First-principles data

When the etch step (*Ge)2(*GeBr)GeBr + NH3(g) → (*Ge)2(*GeBr)Ge(NH2) + HBr(g) (NH3 replacing Br) on Br/Ge(100)-(2×1) with Br-Ge-Ge-Br dimers (in-plane cell area of 1.28 nm²) is calculated with HSE06-D3(BJ)//r²SCAN+rVV10 (remark: its k-points omit Γ, so the gap may be too wide), the calculated energy gap E_g of the thin slab with its surface states prior to the reaction is 1.63 eV, the vacuum-referenced highest occupied eigenvalue of the slab prior to the step is -6.29 eV, the lowest unoccupied level of the slab relative to the vacuum level before reaction is -4.66 eV, the calculated HOMO–LUMO gap of the thin slab after the step (including surface states, any gaseous product removed) is 1.66 eV, the highest occupied energy level of the slab relative to vacuum after the reaction step and removal of any gaseous product is -6.13 eV and the lowest unoccupied eigenvalue of the reacted slab, referenced to the vacuum level, with no gas-phase products present is -4.47 eV.
When the etch step *Al + *NH2 + HF(g) → *Al-F + NH3(g) (HF turning NH2 into NH3; once the site has reacted with 1 HF) on AlN(10-10), with one OH on each top Al and one H on each top N (0.93 nm² cell) is calculated with r²SCAN+rVV10 (remark: the surface is metastable, as it has a lower form), the calculated energy gap E_g of the thin slab with its surface states prior to the reaction is 4.98 eV and the calculated HOMO–LUMO gap of the thin slab after the step (including surface states, any gaseous product removed) is 4.91 eV.